We ran r2SCAN + SOC on n-type conduction in hafnium zirconium platinum antimonide (HfZr2Pt4Sb4) (#121) (remark: The undoped crystal's own electrons and holes change the coefficient by 10 μV/K or more up to 10¹⁸ per cm³ at 900 K, and the second set's often at heavier doping and lower temperature too. Those values hang on the gap, and on giving electrons and holes the same relaxation time. HSE06 gives these bands a gap of 1.15 eV) and found that its maximum S²σ/τ at 300 K for abs(S) ≥ 100 μV/K is 2.6 ×10¹⁰ W/(m K² s) and its maximum S²σ/τ at 600 K for abs(S) ≥ 100 μV/K is 27 ×10¹⁰ W/(m K² s).

We ran r2SCAN + SOC on n-type conduction in indium tin oxide (In2SnO5) (#63) and found that its peak τ-scaled power factor σS²/τ at 300 K is 2.0 ×10¹⁰ W/(m K² s), its peak τ-scaled power factor σS²/τ at 600 K is 5.5 ×10¹⁰ W/(m K² s) and its peak τ-scaled power factor σS²/τ at 900 K is 9.8 ×10¹⁰ W/(m K² s).

When calcium vanadium oxide (CaVO2) (#166) (T/K = 600) is calculated with r2SCAN+U, the phonon frequency below which 50% of the heat is carried for a grain size of 100 nm is 162 cm-1 and the phonon frequency below which 90% of the heat is carried for a grain size of 100 nm is 291 cm-1.

When mercury zinc sulfide (Hg3ZnS4) (#215) is calculated with r2SCAN + SOC (remark: The undoped crystal's own electrons and holes change the coefficient by 10 μV/K or more up to 10¹⁹ per cm³ at 600 K and up to 10¹⁹ at 900 K, and the second set's often at heavier doping and lower temperature too. Those values, of which some even have their sign reversed, hang on the gap, and on giving electrons and holes the same relaxation time. r2SCAN usually makes a gap too narrow. HSE06 gives these bands a gap of 1.04 eV), the intrinsic Seebeck coefficient at 300 K with DOS scattering is -604 uV/K, the intrinsic Seebeck coefficient at 600 K with DOS scattering is -266 uV/K and the intrinsic Seebeck coefficient at 900 K with DOS scattering is -165 uV/K.

We ran HSE06 + SOC on n-type conduction in zinc gallium oxide (Zn2Ga2O5) (#160) and found that its peak τ-scaled power factor σS²/τ at 300 K is 2.1 ×10¹⁰ W/(m K² s), its peak τ-scaled power factor σS²/τ at 600 K is 5.8 ×10¹⁰ W/(m K² s) and its peak τ-scaled power factor σS²/τ at 900 K is 10 ×10¹⁰ W/(m K² s).

When yttrium copper telluride (YCuTe2) (#156) is calculated with r2SCAN and r2SCAN+rVV10 (remark: signs depend on the cell's orientation), the Pockels coefficient r22 is -2.33 pm/V, the Pockels coefficient r33 is 2.28 pm/V, the Pockels coefficient r51 is 1.79 pm/V and the Pockels coefficient r13 is 0.66 pm/V.

We ran r2SCAN and r2SCAN+rVV10 on Ba2SiTe2S2 (#11) and found that its wavenumber of the highest-lying longitudinal polar phonon is 527 cm-1.

We ran r2SCAN+U on MgMn3O7 (R-3) (at 300 K) and found that its κL along a is 48 W/m-K, its lattice thermal conductivity along the b axis is 48 W/m-K and its κL,c is 11 W/m-K.

We ran r2SCAN on NiAs-type AlAs (#194) and found that its Raman shift of the strongest line is 167 cm-1.

We ran r2SCAN+U and HSE06 on cobalt titanium vanadium oxide (CoTiV4O12) (#5) and found that its maximum clamped-film piezoelectric constant e31,f is 0.81 C/m² and its maximum thin-film energy harvesting figure of merit is 2.8 GPa.

We ran HSE06 on sodalite-type Al3Li4Ge3O12Br and found that its ε∞ is 2.49, its refr. index is 1.58, its n_max − n_min is 0.000, its below-bandgap Fresnel reflectance is 0.050 and its electronic polarizability is 25.7 Å³ per formula unit.

We ran r2SCAN on Gd2CF2 (#164) (remark: without LO-TO splitting) and found that its highest optical phonon frequency at Γ is 528 cm-1.

When ZrTe3O8 (#206) is calculated with r2SCAN (remark: has imaginary modes; without LO-TO splitting), the highest optical phonon frequency at Γ is 874 cm-1.

When holes in BeKPO4 (#33) is calculated with HSE06 + SOC, the peak τ-scaled power factor σS²/τ at 300 K is 7.9 ×10¹⁰ W/(m K² s), the peak τ-scaled power factor σS²/τ at 600 K is 13 ×10¹⁰ W/(m K² s) and the peak τ-scaled power factor σS²/τ at 900 K is 16 ×10¹⁰ W/(m K² s).

When Sc3GeN (Cmcm) is calculated with r2SCAN, the energy below which phonons contribute half of the electrical resistivity at 77 K is 13 meV.

When Ba6Te5S (C2/m) is calculated with r2SCAN+rVV10 and r2SCAN, the band center of the strongest IR absorption is 111 cm-1, the IR intensity of the most intense mode is 304 km/mol, the total integrated IR intensity is 2222 km/mol and the wavenumber of the highest-lying longitudinal polar phonon is 175 cm-1.

When RbBiS2 (R-3m) is calculated with r2SCAN + SOC (remark: The undoped crystal's own electrons and holes change the coefficient by 10 μV/K or more up to 10¹⁸ per cm³ at 900 K, and the second set's often at heavier doping and lower temperature too. Those values hang on the gap, and on giving electrons and holes the same relaxation time. r2SCAN usually makes a gap too narrow. HSE06 gives these bands a gap of 1.49 eV), the σ/τ at zero doping and T = 900 K is 0.015 ×10¹⁸ per Ω m s.

We ran r2SCAN on Y3Co3Si7 (Amm2) and found that its ωp is 3.4 eV, its rms electron speed at EF is 0.41 ×10⁶ m/s, its ω_log is 13 meV, its Allen–Dynes root-mean-square phonon frequency ω2 is 21 meV, its λ⟨(ħω)²⟩ is 370 meV² and its phonon energy at which the cumulative electron-phonon coupling λ(ω) reaches half its total is 12 meV.

We ran HSE06 + SOC on holes in sulvanite-type VCu3Se4 and found that its Seebeck coefficient α for a doping density of 1e+18/cm³ at 300 K is 525 uV/K, its Seebeck coefficient α for a doping density of 1e+19/cm³ at 300 K is 330 uV/K, its Seebeck coefficient α for a doping density of 1e+20/cm³ at 300 K is 160 uV/K and its Seebeck coefficient α for a doping density of 1e+21/cm³ at 300 K is 62 uV/K.

When sodium calcium iridium hydride (NaCaIrH6) (#216) is calculated with r2SCAN, the formation energy from the elements is -0.65 eV atom⁻¹.

We ran r2SCAN+U on perovskite CrSmO3 and found that its Sm phonon band center is 138 cm-1, its Cr phonon band center is 328 cm-1 and its O phonon band center is 441 cm-1.

When K2S2O5 (#11) is calculated with r2SCAN, the rms displacement of O along the a axis at 298 K is 0.167 Å, the rms displacement u_rms of O along [010] at T = 298 K is 0.183 Å and the rms displacement of O along c at 298 K is 0.193 Å.

When barium gallium hydride (BaGa2H2) (#164) is calculated with r2SCAN, the average on-site force constant of Ba is 74 N/m, the average on-site force constant of Ga is 123 N/m and the average on-site force constant of H is 66 N/m.

When sodium uranium fluoride (Na2UF6) (#147) is calculated with r2SCAN+U, the cv at 298 K is 0.500 kJ/(kg K).

We ran HSE06 + SOC on tantalum platinum sulfide (TaPtS5) (#63) and found that its intrinsic Seebeck coefficient at 300 K with DOS scattering is -31 uV/K, its intrinsic Seebeck coefficient at 600 K with DOS scattering is -46 uV/K and its intrinsic Seebeck coefficient at 900 K with DOS scattering is -48 uV/K.

We ran r2SCAN+rVV10 on ZrRb2As2S6 (#147) (T/K = 300) and found that its lattice thermal conductivity is 1.1 W/m-K, its isotopically pure κph is 1.1 W/m-K, its lattice thermal conductivity including grain-boundary scattering (100 nm grains) is 0.92 W/m-K, its thermal diffusivity of the lattice is 0.76 mm²/s, its CV/V is 1.42 MJ/(m³ K) and its Cv-weighted anharmonic phonon linewidth as % of frequency is 3.7.

We ran r2SCAN on magnesium zinc oxide (MgZnO2) (#156) (T/K = 300) and found that its lattice thermal conductivity is 46 W/m-K, its isotopically pure κph is 50 W/m-K, its lattice thermal conductivity including grain-boundary scattering (100 nm grains) is 24 W/m-K, its thermal diffusivity of the lattice is 17 mm²/s, its CV/V is 2.68 MJ/(m³ K) and its Cv-weighted anharmonic phonon linewidth as % of frequency is 0.86.

We ran PBEsol + SOC on TiP-type HfP (P63/mmc) and found that its resistivity ρ at 300 K is 27.0 μΩ-cm.

We ran r2SCAN + SOC on holes in zinc beryllium sulfide (ZnBeS2) (#8) and found that its maximum S²σ/τ at 300 K for abs(S) ≥ 100 μV/K is 6.2 ×10¹⁰ W/(m K² s).

When strontium palladium fluoride (SrPdF5) (#15) is calculated with r2SCAN, the E_hull is 27 meV/atom, the atomisation energy per atom is 4.13 eV atom⁻¹ and the density ρ is 4.05 g/cm^3.

We ran r2SCAN on beta-Ta (#113) (T/K = 600) and found that its 50% thermal conductivity accumulation frequency is 55 cm-1 and its 90% thermal conductivity accumulation frequency is 135 cm-1.

When n-type conduction in strontium yttrium gallium oxide (SrYGa3O7) (#35) is calculated with r2SCAN + SOC, the Seebeck coefficient α for a doping density of 1e+18/cm³ at 300 K is -374 uV/K, the Seebeck coefficient α for a doping density of 1e+19/cm³ at 300 K is -186 uV/K and the Seebeck coefficient α for a doping density of 1e+20/cm³ at 300 K is -56 uV/K.